Simulation summary

Sc2AuAl4Ge2 (I4/mmm)
functional: PET-OMat-S (machine-learned potential)
bulk modulus: 81 GPa

AlBN2 (Pmm2), at a pressure of 8 GPa
functional: r²SCAN+rVV10
lattice constant a: 2.725 Å
lattice constant b: 5.539 Å
lattice constant c: 4.978 Å
density: 2.909 g/cm³
mean distance to the nearest neighbour: 1.525 Å
shortest distance from Al to its first shell of neighbours: 1.714 Å

B3Al4As6Bi (Imm2)
functional: DFT (r2SCAN)
density: 4.798 g/cm³
mean distance to the nearest neighbour: 2.292 Å
lattice constant a: 3.734 Å
lattice constant b: 3.805 Å
lattice constant c: 38.92 Å
mean distance from the Bi site to its 2 nearest neighbours: 2.366 Å

Mg4Zn2STe5 (P3m1)
functional: DFT (r2SCAN)
volume: 24.1 Å³ per atom

BaTeH6 (C2)
functional: hybrid DFT (HSE06)
calculated smallest direct gap: 2.283 eV

YbVO4 (I41/amd)
functional: mBJ
remark: doubtful
hole mass (harmonic mean over directions): 5.334 m_e

C2H6N4Se2 (P2_1/c), +1.5% biaxial strain parallel to (001), zero out-of-plane strain
functional: r²SCAN+D3(BJ)
mean distance to the nearest neighbour: 1.184 Å
shortest distance from C to its first shell of neighbours: 1.314 Å
longest distance from C to its first shell of neighbours: 1.485 Å

BaPbAl4S8 (P422), +3% (100) biaxial strain
functional: MS1
calculated smallest direct gap: 3.485 eV

Fe10CoPd (C2/m), uniaxially strained by +2% along [010]
functional: EAM (force field)
energy relative to the unstrained cell: 1.596 meV/atom
uniaxial stress, positive in tension: 2.167 GPa

CdCN2 (R-3m), -1.6% (0001) biaxial strain
functional: hybrid DFT (HSE06)
calculated smallest direct gap: 3.768 eV
energy relative to the unstrained cell: 3.152 meV/atom
mean in-plane stress, positive in tension: -2.228 GPa

Ta5RuGe2 (P-4m2)
functional: DFT (r2SCAN)
density of states within about 0.2 eV of the Fermi level: 0.404 states/eV per atom

Ga5N2PSb2 (R3m), at a pressure of 7.5 GPa
functional: BEEF-vdW
density of states within about 0.2 eV of the Fermi level: 0.276 states/eV per atom